## η-AuSn4 (No. 68)
Eliashberg theory (on r2SCAN's linear response, with PBEsol's spin-orbit correction) results
Sommerfeld coefficient γ in r2SCAN, with any correction for spin-orbit coupling: 9.05 mJ/(mol K²)
superconducting temperature by anisotropic Eliashberg theory in r2SCAN, with any correction for spin-orbit coupling: 3.0 K
electron-phonon coupling λ: 0.80
superconducting temperature by isotropic Eliashberg theory: 2.9 K
spread of the superconducting gap over the Fermi surface in r2SCAN, with any correction for spin-orbit coupling: 24 %
London penetration depth without defects in r2SCAN, with any correction for spin-orbit coupling: 52 nm
experiment: AuSn4 (orthorhombic, Aea2): superconducting temperature 2.38 K

## CuZn2GaTe4 (No. 121)
r2SCAN+rVV10, at 0 K, by one route results
spontaneous polarisation: 0 μC/cm²

## HfTi4N4 (No. 87)
r2SCAN, for the best-conducting or the mean polarisation results
remark: above a zero of ε1 at 1.07 eV that is too damped to count
energy of the lowest plasmon for the best-conducting or the mean polarisation: 12.48 eV

## InSbSe (No. 6)
strained cells' levels (r2SCAN, without spin-orbit coupling) results
holes' deformation potential: 1.3 eV

## Y3Cu2Ga9 (No. 71)
r2SCAN, from the optical spectrum results
plasma energy of the free electrons: 4.26 eV

## Cs4P2Se9 (No. 15)
r2SCAN+rVV10 results
density: 4.17 g/cm³
energy above competing phases: -7 meV/atom
cohesive energy: 3.14 eV/atom

## Sr2Ti3O8 (Cmmm)
r2SCANh results
energy of formation: -3.4 eV per atom

## LuTa3O9 (No. 11)
r2SCAN+rVV10 results
volume: 12 Å³ per atom

## Ti3Nb (No. 59)
r²SCAN results
calculated band gap: 0.0 eV
experiment: Ti3Nb (phase not stated): band gap 0 eV (a metal, no gap)

## CaSb2Te4 (No. 166)
phonons at Γ and the response to a field (r2SCAN+rVV10) results
static permittivity, as AMSET was given it: 52.3
polar phonon's effective energy: 18 meV

## Al4As2O9 (No. 55)
r²SCAN results
lattice thermal conductivity in its best direction at 300 K by the Boltzmann equation in r2SCAN: 21.44 W/(m K)

## Pr2Tb3Ga4 (No. 62)
r2SCAN+rVV10 results
density: 7.39 g/cm³
energy above competing phases: -11 meV/atom
states at Fermi level: 0.85 per eV per atom

## chalcopyrite BeSnAs2
HSE06 results
calculated least direct gap: 1.51 eV

## B2 PdBe (Pm-3m), (110) surface
r²SCAN results
surface energy: 1.8 J/m²

## Ti4InAlN2 (No. 164)
r²SCAN results
bulk modulus: 161 GPa

## HgIn4Te3 (No. 13), (010) surface
r²SCAN results
work function: 4.2 eV

## Li2CuSb (No. 216)
r2SCAN+rVV10 results
lattice thermal conductivity in its best direction at 300 K by the Boltzmann equation in r2SCAN: 4.44 W/(m K)

## K3TbCl6 (No. 14)
r²SCAN results
volume: 31 Å³ per atom

## MgPt2Ge (No. 63)
r2SCAN+rVV10 results
energy of formation: -0.6 eV per atom

## Mn2FeTaO6 (No. 146)
HSE06 results
calculated least direct gap: 2.61 eV
calculated band gap with spin-orbit coupling: 2.57 eV

## V2SiC (P63/mmc)
r²SCAN results
bulk modulus: 220 GPa

## In4Sb2S9 (No. 165)
r2SCAN+rVV10 results
net moment: 0.0 μB per atom

## Y9In3N2 (No. 164)
r2SCAN, with independent particles results
film's extinction coefficient k at 193 nm: 1.84
film's refractive index n at 193 nm: 1.08

## γ-Ti3O5 (No. 15)
r²SCAN results
density: 4.35 g/cm³
energy above competing phases: 7 meV/atom
states at Fermi level: 0.47 per eV per atom
experiment: density 4.35 g/cm³ (γ, monoclinic, X-ray density)